wurtz-stannite Cu2ZnSiS4, substitutional Ta on the Zn site (Ta_Zn), 1 in 4 by mBEEF -> total magnetic moment per cell 1.001 μB, maximum spin magnetic moment on a single atom 0.671 μB
olivine-type CoPO4, substitutional Ni on the Co site (Ni_Co), 25% Ni by r2SCAN+rVV10 (remark: not the ground state) -> total magnetic moment per cell 13 μB, maximum spin magnetic moment on a single atom 3.030 μB
Al25Te2P27 (R3m), far pair by DFT-PBEsol (remark: doubtful) -> pair interaction energy (negative = attractive) -0.017 eV
Si3Ge2Sn (Cm) by sX-LDA -> calculated energy band gap 0.39 eV
Y6S3Te5Se (Cm) by evGW0@r2SCAN -> calculated energy band gap 2.28 eV
YNiCuZn (R3m) by DFT-PBEsol -> softest optical mode frequency at q = 0 (negative if unstable) 96.72 cm-1
Hf4ZrSnN8 (Amm2) by DFT-PBEsol (remark: doubtful: the cell and its end members may not have kept one structure) -> energy of mixing ΔE_mix (reference states: Hf2ZrN4 and Hf2SnN4, both in space group Cmcm) -7.051 meV atom⁻¹
Mg3Y3PdGa2 (P31m), neutral Mg antisite on the Ga site (Mg_Ga), 27-atom cell by r2SCAN+SOC -> density of states within about 0.4 eV of the Fermi energy 0.686 states/eV per atom
Mg2Cd3STe4 (R3m), (11-20) surface, 4.5 Å film by DFT-r2SCAN -> CBM depth below vacuum 3.08 eV
infinite-layer CaCuO2, neutral interstitial Li atom (Li_i), 32-atom cell, from the pure elements by r2SCAN+D4 -> energy of formation 0.25 eV
CaO, substitutional Si on the O site (Si_O), 1 in 16 by DFT-r2SCAN -> lattice parameter a 4.891 Å, average bond length at the dopant site (6 nearest neighbors) 2.659 Å, relative variation of the volume per atom 6.144 %
Ba3MnSn2O9 (P-3m1), substitutional Nb on the Sn site (Nb_Sn), 1 in 4 by PBEsol+DMFT -> largest long-lived d-shell local moment in the paramagnetic state 3.797 μB, largest unscreened (instantaneous) d-shell local moment 3.912 μB
(11-20)-oriented SrMgGa4 surface (P-6m2), 11.0 Å film by r2SCAN+D3(BJ) -> density of states within about 0.2 eV of the Fermi energy 0.411 states/eV per atom
Y2Nb3C4 (C2/m) by DFT-HSE06 (remark: doubtful: it includes the strain energy of another functional's geometry) -> enthalpy of formation -0.65 eV/atom
Ag4CuIn3 (P3m1), (11-20) surface, 7.7 Å film by DFT-r2SCAN -> WF 4.13 eV
AgCuAl6 (Fm-3m), substitutional Pt on the Cu site (Pt_Cu), 1 in 4 by DFT-r2SCAN (remark: doubtful) -> density of states within about 0.4 eV of the Fermi energy 0.366 states/eV per atom